Calculated properties

Formula	Symmetry	Case	Theory	Mean atomic volume [Å^3/atom]
LaY4	I4/m	-	r2SCAN+D3(BJ)-ATM	33.5
BaLa2Nb2O9	I4/mmm	-	HSE06	14.1
Pt5Cu7	Cm	-3% isotropic strain within the (001) plane	MEAM (force field)	13.1
AuSnSb	P3m1	-	r²SCAN	24.9
GaScBi2	Ama2	-	PET-OMAD-S (machine-learned potential)	27.8
ReWTe4	P-3m1	-	rev-vdW-DF2	25.6
fergusonite lutetium orthoniobate	-	-	r2SCAN+SOC	11.8
Cs2Mg2Zn6As3P3	C2	C2 order with 67% unlike pairs	PBEsol	22.5